First-principles data

Cu$_{5}$Au (space group P4/mmm, tetragonal) by DFT (r2SCAN) -> CIE L* 85, CIE 1976 a* coordinate 1, colour coordinate b* 6, CIELAB chroma C* 6
Y$_{8}$C$_{3}$NSe$_{4}$ (space group R$\bar{3}$m, rhombohedral) by DFT (r2SCAN) -> CIE L* 62, CIE 1976 a* coordinate -1, colour coordinate b* 2, CIELAB chroma C* 3